Ba2Ag3In6 (space group P-62m); DFT-r2SCAN; formation energy from the elements -0.37 eV/atom
Fe₉ZnGe₂ (space group I4/mmm); DFT-r2SCAN; formation energy from the elements -0.01 eV/atom
CsPrCdSe3 (space group Cmcm); r2SCAN+rVV10; formation energy from the elements -1.60 eV/atom
La(SH)S (space group P21/m); DFT-r2SCAN; formation energy from the elements -1.64 eV/atom
ThRuH₆ (space group R3̄m); DFT-r2SCAN; formation energy from the elements -0.47 eV/atom
PuMgAsN (space group R-3m); DFT-r2SCAN; formation energy from the elements -1.10 eV/atom
Zr₃Co₄Ga₂ (space group C2/m); DFT-r2SCAN; formation energy from the elements -0.29 eV/atom
C₁₂H₄₄Cl₆N₆O₄ (space group P1̄); r2SCAN+rVV10; formation energy from the elements -0.47 eV/atom